| compound | symmetry | method | remark | ΔHf [eV/atom] |
|---|---|---|---|---|
| ordered Si2.5Ge0.5P4 | Pm | PET-MAD-S 1.6 (machine-learned potential) | - | 0.0 |
| Y2HfSiO7 | Cm | r2SCAN+rVV10 | - | -3.6 |
| BaLaInO4 | I4mm | PBEsol | - | -2.6 |
| Sn7C | Amm2 | PW91 | - | 0.4 |
| Nb5C6 | P63/mcm | PBEsol | - | -0.1 |
| Sn2PbSi | Pmm2 | PBEsol | - | 0.2 |
| ordered AlAs0.5Sb0.5 | P3m1 | MS2 | doubtful: it includes the strain energy of another functional's geometry | -0.4 |
| ordered Li0.5K0.5Br | P4/mmm | PET-MAD-S 1.6 (machine-learned potential) | - | -1.8 |
| ordered TiGe0.25Si1.75 | C2 | LDA | doubtful: it includes the strain energy of another functional's geometry | -0.6 |
| TiMoCN | R3m | r2SCAN | - | -0.9 |
| AuAlI4 | R-3m | PBE+D3(BJ) | - | -0.4 |
| MoVS2Se2 | P3m1 | PBE+D3(BJ) | - | -0.8 |
| SiGe | I-4m2 | PBEsol | - | 0.2 |
| SmGd3Al4O12 | Pm | PBE+U | - | -3.7 |
| ordered PbZr0.5Ti0.5O3 | P4/mmm | PBE | - | -2.3 |
| IrCo2NiSi8 | R3m | SevenNet-l3i5 (machine-learned potential) | - | -0.5 |